Calculated properties

Calculations on Fe$_2$PtPd (Pmm2) with PBEsol yield a DOS near E$_F$ (about ±0.4 eV) of 0.833 states/eV per atom, a DOS spin polarization near E$_F$ of -45.61 % and a largest on-site spin moment of 2.976 μ_B.

Calculations on ordered Ta$_{0.5}$Nb$_{0.5}$C (P$\bar{6}$) (uniaxial ε_[0001] = +2.25%, ε$_⊥$ = 0) with PBE yield a DOS near E$_F$ (about ±0.4 eV) of 0.565 states/eV per atom, an E$_{strain}$ of 8.159 meV atom⁻¹ and a stress along the uniaxial loading direction (positive for tension) of 10.64 GPa.

Calculations on Fe3Co10Pt (P3m1) (+2% biaxial strain in the (0001) plane) with PBEsol yield a DOS near E$_F$ (about ±0.4 eV) of 1.199 states/eV per atom, a DOS spin polarization near E$_F$ of -47.20 %, a largest on-site spin moment of 2.468 μ_B, an E$_{strain}$ of 11.88 meV atom⁻¹ and a direction-averaged in-plane stress σ$_{ip}$ (positive for tension) of 8.084 GPa.

With PBEsol, we obtain for HfMo$_2$N$_3$ (C2/m) (+1.6% uniaxial strain parallel to [010]) a DOS near E$_F$ (about ±0.4 eV) of 0.359 states/eV per atom.

With vdW-DF-cx, we obtain for NiSi (Pnma) (in the TiSi lattice) a DOS near E$_F$ (about ±0.4 eV) of 0.596 states/eV per atom.

Calculations on NbHf$_3$O$_8$ (C222) (+0.8% uniaxial strain parallel to [100]) with PBEsol yield a DOS near E$_F$ (about ±0.4 eV) of 0.328 states/eV per atom, an E$_{strain}$ of 0.246 meV atom⁻¹ and a stress along the uniaxial loading direction (positive for tension) of 0.868 GPa.

Calculations on Nb3W3Co6Pt (Cm) with AM05 yield a DOS near E$_F$ (about ±0.4 eV) of 1.063 states/eV per atom.

Calculations on Ta$_2$MoCo$_9$ (R3m) with PBE yield a DOS near E$_F$ (about ±0.4 eV) of 0.952 states/eV per atom.

With PBEsol, we obtain for IrFe (R$\bar{3}$m) a DOS near E$_F$ (about ±0.4 eV) of 0.950 states/eV per atom and a largest on-site spin moment of 2.336 μ_B.

Calculations on ordered Hf$_{0.375}$Zr$_{0.625}$N (P$\bar{6}$m2) (ordering with P$\bar{6}$m2 symmetry, 38% of pairs unlike) with revTPSS yield a DOS near E$_F$ (about ±0.4 eV) of 0.256 states/eV per atom.

With PBE, we obtain for RuCoSn$_2$ (P6/mmm) a DOS near E$_F$ (about ±0.4 eV) of 0.858 states/eV per atom, a DOS spin polarization near E$_F$ of -18.91 % and a largest on-site spin moment of 0.794 μ_B.

With PW91, we obtain for WTi2VO8 (Pmmm) a DOS near E$_F$ (about ±0.4 eV) of 0.481 states/eV per atom, a DOS spin polarization near E$_F$ of 57.11 % and a largest on-site spin moment of 1.304 μ_B.

Calculations on ScB$_2$P$_3$ (Cmcm) with LDA yield a DOS near E$_F$ (about ±0.4 eV) of 0.312 states/eV per atom.

Calculations on Ti$_6$AlSiC$_4$ (P$\bar{6}$m2) (under biaxial strain of -2.25% in the (0001) plane) with vdW-DF-C09 yield a DOS near E$_F$ (about ±0.4 eV) of 0.320 states/eV per atom.

Calculations on ordered W$_{0.5}$Mo$_{0.5}$B$_2$ (R$\bar{3}$m) (under biaxial strain of +1.5% in the (10$\bar{1}$0) plane) with PBEsol yield a DOS near E$_F$ (about ±0.4 eV) of 0.293 states/eV per atom, an E$_{strain}$ of 8.902 meV atom⁻¹ and a direction-averaged in-plane stress σ$_{ip}$ (positive for tension) of 10.77 GPa.

Calculations on Ca3TaO4 (Pm-3m) with PW91+U (remark: doubtful) yield a DOS near E$_F$ (about ±0.4 eV) of 0.340 states/eV per atom.

Calculations on VMo3STe7 (P3m1) with rev-vdW-DF2 yield a DOS near E$_F$ (about ±0.4 eV) of 0.309 states/eV per atom, a DOS spin polarization near E$_F$ of -14.25 % and a largest on-site spin moment of 0.814 μ_B.

Calculations on Si$_6$CGe$_5$ (P3m1) (under biaxial strain of -1.5% in the (0001) plane) with GFN1-xTB (tight binding) yield a DOS near E$_F$ (about ±0.4 eV) of 0.102 states/eV per atom, an E$_{strain}$ of 5.865 meV atom⁻¹ and a direction-averaged in-plane stress σ$_{ip}$ (positive for tension) of -2.950 GPa.

With LAK, we obtain for Nb4Co7Ge6 (Im-3m) a DOS near E$_F$ (about ±0.4 eV) of 0.363 states/eV per atom, a DOS spin polarization near E$_F$ of -16.55 % and a largest on-site spin moment of 1.449 μ_B.

With PBEsol, we obtain for TiTaNbRu$_3$ (Pmm2) (pressure: 8 GPa) a DOS near E$_F$ (about ±0.4 eV) of 0.780 states/eV per atom.

Calculations on ScHfCo$_2$ (P4/mmm) (ordering with P4/mmm symmetry, 33% of pairs unlike) with PBE yield a DOS near E$_F$ (about ±0.4 eV) of 0.543 states/eV per atom, a DOS spin polarization near E$_F$ of 23.65 %, a largest on-site spin moment of 0.837 μ_B and a ΔE vs. Fm$\bar{3}$m order of -8.869 meV atom⁻¹.

Calculations on HfTaNb$_2$N$_4$ (P3m1) (ordering with P3m1 symmetry, 20% of pairs unlike) with PBEsol yield a DOS near E$_F$ (about ±0.4 eV) of 0.242 states/eV per atom.

Calculations on MnP-type FeAs (Pnma) with PBEsol (remark: doubtful: the average over energy may be far from the value at the Fermi level itself, and can even change the other way) yield a DOS near E$_F$ (about ±0.4 eV) of 0.622 states/eV per atom.

Calculations on Ba$_3$TaTi$_2$O$_9$ (P4/mmm) (under biaxial strain of -2% in the (001) plane) with WC yield a DOS near E$_F$ (about ±0.4 eV) of 0.180 states/eV per atom.

Calculations on HfZrTi$_2$Ge$_4$Si$_4$ (C222) (+0.75% uniaxial strain parallel to [010]) with optB88-vdW yield a DOS near E$_F$ (about ±0.4 eV) of 0.372 states/eV per atom.

Calculations on AlBP2 (P3m1) with PBE+D2 yield a DOS near E$_F$ (about ±0.4 eV) of 0.306 states/eV per atom.

With r²SCAN, we obtain for LiAgGa$_2$ (P2/m) a DOS near E$_F$ (about ±0.4 eV) of 0.262 states/eV per atom.

Calculations on ordered Hf$_{0.75}$Zr$_{0.25}$N (P$\bar{1}$) (ordering with C2/m symmetry, 42% of pairs unlike) with PBEsol yield a DOS near E$_F$ (about ±0.4 eV) of 0.287 states/eV per atom.

Calculations on Ag$_2$InGaTe$_4$ (Aem2) with PBE yield a DOS near E$_F$ (about ±0.4 eV) of 0.113 states/eV per atom and a ΔE vs. I$\bar{4}$ order of 30.95 meV atom⁻¹.

With optB88-vdW, we obtain for W$_2$MoReS$_8$ (Imm2) (uniaxial ε_[100] = -3.6%, ε$_⊥$ = 0) a DOS near E$_F$ (about ±0.4 eV) of 0.212 states/eV per atom, an E$_{strain}$ of 14.28 meV atom⁻¹ and a stress along the uniaxial loading direction (positive for tension) of -7.625 GPa.

Calculations on Ti$_3$Mo$_3$Al$_2$C$_4$ (P$\bar{3}$m1) (pressure: 8 GPa) with PBE (remark: doubtful: the average over energy may be far from the value at the Fermi level itself, and can even change the other way) yield a DOS near E$_F$ (about ±0.4 eV) of 0.436 states/eV per atom.

Calculations on WTi$_3$O$_8$ (C222) (+3% (010) biaxial strain, out-of-plane dimension fixed) with PBEsol (remark: doubtful: the average over energy may be far from the value at the Fermi level itself, and can even change the other way) yield a DOS near E$_F$ (about ±0.4 eV) of 0.513 states/eV per atom and a DOS spin polarization near E$_F$ of 35.84 %.